Y2Cr2O7 (I41/a) was studied in r2SCAN+U, where its bulk elastic modulus equals 209 GPa.

the Li-Co-Rh-Ga compound Li2Co2Rh2Ga5 (No. 63) was studied in DFT (PBEsol), where its bulk elastic modulus equals 141 GPa.

zirconium niobium lead carbide (Zr8NbPb3C6) (No. 193) was studied in r2SCAN meta-GGA, where its bulk elastic modulus equals 147 GPa.

Within r2SCAN meta-GGA, the V-Mn compound VMn3 (No. 71) is found to have a bulk elastic modulus of 89 GPa.

Within r2SCAN meta-GGA, the Ta-Rh-Cu compound TaRhCu (No. 44) is found to have a bulk elastic modulus of 230 GPa.

full-Heusler Co2FeGa was studied in r2SCAN meta-GGA, where its bulk elastic modulus equals 203 GPa.

Within DFT (PBEsol), niobium manganese germanide (NbMnGe) (No. 189) is found to have a bulk elastic modulus of 183 GPa.

rhodium zinc germanide (Rh4Zn3Ge) (No. 229) was studied in r2SCAN meta-GGA, where its bulk elastic modulus equals 208 GPa.

cubic Laves phase LaAl2 (No. 227) was studied in r2SCAN meta-GGA, where its bulk elastic modulus equals 70 GPa. Measurements on it find a bulk modulus of 69 GPa.

Within r2SCAN meta-GGA, Ag4CdFe2SnO8 (No. 13) is found to have a bulk elastic modulus of 132 GPa.

Within r2SCAN meta-GGA, Cu3Be (Fm-3m) is found to have a bulk elastic modulus of 161 GPa.

ordered Zr2Mn3In0.5Ga0.5 (No. 164) was studied in r2SCAN meta-GGA, where its bulk elastic modulus equals 85 GPa.

Within r2SCAN meta-GGA, lithium iron nitride (Li5Fe2N4) (No. 23) is found to have a bulk elastic modulus of 91 GPa.

MnIr2 (P-3m1) was studied in r2SCAN meta-GGA, where its bulk elastic modulus equals 268 GPa.

Y2Co2O7 (Fd-3m) was studied in r2SCAN+U, where its bulk elastic modulus equals 200 GPa.

Within r2SCAN+U, calcium manganese fluoride (CaMn2F6) (No. 71) is found to have a bulk elastic modulus of 106 GPa.

yttrium copper sulfide (YCuS2) (No. 122) was studied in r2SCAN meta-GGA, where its bulk elastic modulus equals 65 GPa.

MgB2O4 (I422) was studied in r2SCAN meta-GGA, where its bulk elastic modulus equals 139 GPa.

Within r2SCAN meta-GGA, lithium yttrium iron telluride (Li2YFe3Te6) (No. 162) is found to have a bulk elastic modulus of 49 GPa.

Within r2SCAN meta-GGA, DyPtAu (Cmcm) is found to have a bulk elastic modulus of 129 GPa.

Within r2SCAN+U, ZnCoFe2V2O10 (Pmn21) is found to have a bulk elastic modulus of 117 GPa.

Within r2SCAN+U, ZrV2O5 (C2/c) is found to have a bulk elastic modulus of 196 GPa.

Mn7Co9B4 (Cmmm) was studied in r2SCAN meta-GGA, where its bulk elastic modulus equals 159 GPa.

cobalt iridium oxide (CoIr2O4) (No. 227) was studied in r2SCAN+U, where its bulk elastic modulus equals 197 GPa.